Formula & Symmetry & System & Theory & Result \\
\hline
In1 N1(110) slab & F4̄3m & slab thickness = 7.1 Å & r²SCAN & mean nearest-neighbour distance 2.109 Å; film thickness (nucleus to nucleus) 5.388 Å; shortest interatomic distance 2.066 Å \\
Hf1 N1 Ti1(010) slab & Cmmm & slab thickness = 11.3 Å & PBE & mean nearest-neighbour distance 2.135 Å; film thickness (nucleus to nucleus) 10.41 Å; shortest interatomic distance 2.090 Å \\
GaAlS3 & C2/m & (010) surface, 7.2 Å film & PBEsol & mean nearest-neighbour distance 2.258 Å; film thickness (nucleus to nucleus) 5.908 Å; shortest interatomic distance 2.182 Å \\
Os1 Se2(010) slab & Pnnm & slab thickness = 8.9 Å & PBEsol & mean nearest-neighbour distance 2.398 Å; film thickness (nucleus to nucleus) 7.591 Å; shortest interatomic distance 2.323 Å \\
Pt1 S2 Se4 Sn2 Te2 Zr1 & - & sheet & PBEsol & mean nearest-neighbour distance 2.556 Å; height difference Δz between the highest and lowest atoms 3.317 Å; unit cell dimension a 7.430 Å; unit cell dimension b 13.23 Å; average bond length from Pt to its 6 closest atoms 2.564 Å; average bond length from Zr to its 6 closest atoms 2.735 Å \\
Pd1 Se1 Te1(112̄0) slab & P3m1 & slab thickness = 5.9 Å & PBE & mean nearest-neighbour distance 2.548 Å; film thickness (nucleus to nucleus) 3.702 Å; shortest interatomic distance 2.461 Å \\
VNbN2 & P3m1 & (11-20) surface, 9.3 Å film & PBE & mean nearest-neighbour distance 1.900 Å; film thickness (nucleus to nucleus) 7.927 Å; shortest interatomic distance 1.831 Å \\
Mo3 N2 W1(010) slab & Imm2 & slab thickness = 6.4 Å & PBE & mean nearest-neighbour distance 2.081 Å; film thickness (nucleus to nucleus) 4.550 Å; shortest interatomic distance 2.012 Å \\
SnGeSSe & Pm & sheet, 1 layer & rev-vdW-DF2 & mean nearest-neighbour distance 2.557 Å; height difference Δz between the highest and lowest atoms 2.766 Å; unit cell dimension a 3.946 Å; unit cell dimension b 4.465 Å \\
6H-ZnS(101̄0) slab & - & slab thickness = 4.3 Å & LDA & mean nearest-neighbour distance 2.158 Å; film thickness (nucleus to nucleus) 3.884 Å; shortest interatomic distance 2.051 Å \\
C1 Ge3 Si2(100) slab & Imm2 & slab thickness = 5.5 Å & LDA & mean nearest-neighbour distance 2.044 Å; film thickness (nucleus to nucleus) 4.515 Å; shortest interatomic distance 1.773 Å \\
Al1 In1 N3 Sc1(010) slab & Imm2 & slab thickness = 4.5 Å & PBEsol & mean nearest-neighbour distance 2.112 Å; film thickness (nucleus to nucleus) 2.392 Å; shortest interatomic distance 2.023 Å \\